MgCdSnGeO6 [R3], -2% uniaxial strain parallel to [1-100] by HSE06@PBE => calculated minimum direct energy gap 3.264 eV
Ca3PCl3 [Pm-3m], +3.6% shear strain between [110] and [001] by GW (G0W0@PBE) => calculated minimum direct energy gap 3.319 eV